First-principles data

When rhombohedral Rh3Pu2Si (space group #166) is calculated with r2SCAN meta-GGA, the Si 3p orbital occupancy per atom is 2.6 and the barycentre of the filled part of the Si 3p band referenced to the Fermi energy is -3.86 eV.
We ran r²SCAN+rVV10 on Y6Sb3As2Te (space group C2/m) and found that its Y 4d orbital occupancy per atom is 2.0, its Sb 5s orbital occupancy per atom is 1.5, its barycentre of the filled part of the Sb 5s band referenced to the Fermi energy is -9.53 eV, its Sb 5p orbital occupancy per atom is 3.9, its barycentre of the filled part of the Sb 5p band referenced to the Fermi energy is -2.61 eV and its As 4s orbital occupancy per atom is 1.5.